When a neutral Ag-site vacancy (V(Ag)) in cubic AgIn₂ (No. 225) (24-atom cell, Ag-rich) is calculated with DFT (PBEsol), the defect formation enthalpy ΔH_f is 0.6 eV. When a (110) slab of cubic Hf₂C (No. 227) (8.1 Å film) is calculated with BLYP (remark: doubtful: it includes the strain energy of another functional's geometry), the surface energy is 2.5 J/m². When Zr substituting for Ti in Hf3TiAl8 (R3m) (1 in 4) is calculated with r²SCAN+D3(BJ)+SOC, the DOS within ~0.4 eV of E_F is 0.348 states/eV per atom. When the (001) surface of GaAl2PAs2 (Immm) (17.0 Å film) is calculated with optB88-vdW, the WF is 4.7 eV.